r2SCAN+rVV10 predicts that a surface O atom (bonded to 4 Hf; 2.8 Å below the surface's top heavy atom; one of 8 alike) of hydroxyl-covered monoclinic HfO2(001) with a bridging OH density of 7.6 × 10¹⁴ cm⁻² has a shortest O–Hf bond length of 2.13 Å and a max. O-Hf bond distance of 2.27 Å.